Calculated properties

Formula & Symmetry & Method & Result \\
\hline
CaMgBr4 & P2/m, No. 10 & r²SCAN+rVV10 & hole density of states mass 2.0 m_e; effective density of valence states at 300 K 7.1e+19 per cm³; distance to the next valence band 0.16 eV \\
InCl4 & C2/m & r²SCAN+rVV10 & hole density of states mass 15 m_e; effective density of valence states at 300 K 1.5e+21 per cm³; distance to the next valence band 0.01 eV \\
PbO & Aem2, No. 39 & r²SCAN+rVV10 & hole density of states mass 1.8 m_e; effective density of valence states at 300 K 6.2e+19 per cm³; distance to the next valence band 1.11 eV \\
BiPaS4 & P2/m & r²SCAN+rVV10 & hole density of states mass 2.1 m_e; effective density of valence states at 300 K 7.4e+19 per cm³; distance to the next valence band 0.38 eV \\
Zn2BrCl3 & Pmm2, No. 25 & r²SCAN+rVV10 & hole density of states mass 3.8 m_e; effective density of valence states at 300 K 1.9e+20 per cm³; distance to the next valence band 0.74 eV \\
Li2C2N8·2H2O & P-1, No. 2 & r²SCAN+rVV10 & hole density of states mass 26 m_e; effective density of valence states at 300 K 3.3e+21 per cm³; distance to the next valence band 0.82 eV \\
C24H16Cl2Cu2N2O2 & P-1 & r²SCAN+rVV10 & hole density of states mass 8.7 m_e; effective density of valence states at 300 K 6.4e+20 per cm³; distance to the next valence band 0.00 eV \\
AuInTe2 & Pbcn & r²SCAN+rVV10 & hole density of states mass 1.9 m_e; effective density of valence states at 300 K 6.8e+19 per cm³; distance to the next valence band 0.00 eV \\
Cu2Se3O6 & P-1 & r²SCAN+rVV10 & hole density of states mass 3.9 m_e; effective density of valence states at 300 K 2e+20 per cm³; distance to the next valence band of its spin 0.00 eV \\
C16H36Ag2N8O8 & P-1, No. 2 & r²SCAN+rVV10 & hole density of states mass 11 m_e; effective density of valence states at 300 K 9.3e+20 per cm³; distance to the next valence band 0.05 eV \\
TlAlOS & Pca2_1, No. 29 & r²SCAN+rVV10 & hole density of states mass 3.1 m_e; effective density of valence states at 300 K 1.4e+20 per cm³; distance to the next valence band 0.61 eV \\
ErSI & Pmmn, No. 59 & r²SCAN+rVV10 & hole density of states mass 1.6 m_e; effective density of valence states at 300 K 4.9e+19 per cm³; distance to the next valence band 0.00 eV \\
Tl2BaTcBr8 & P2/m, No. 10 & r²SCAN+rVV10 & hole density of states mass 2.7 m_e; effective density of valence states at 300 K 1.1e+20 per cm³; distance to the next valence band of its spin 0.12 eV \\
C10H4O4Pb & P-1, No. 2 & r²SCAN+rVV10 & hole density of states mass 6.4 m_e; effective density of valence states at 300 K 4.1e+20 per cm³; distance to the next valence band 0.04 eV \\
Cu(HSeO3)2·2H2O & P2_1/c, No. 14 & r²SCAN+rVV10 & hole density of states mass 9.0 m_e; effective density of valence states at 300 K 6.8e+20 per cm³; distance to the next valence band of its spin 0.01 eV \\
IrSeI & C2/m & r²SCAN+rVV10 & hole density of states mass 2.1 m_e; effective density of valence states at 300 K 7.6e+19 per cm³; distance to the next valence band 0.04 eV \\